{"compound": "monoclinic Hf6Hg4Bi2N3 (hafnium mercury bismuth nitride)", "space_group": "C2/m, no. 12", "method": "r2SCAN meta-GGA", "net magnetic moment [μB per atom]": 0.00}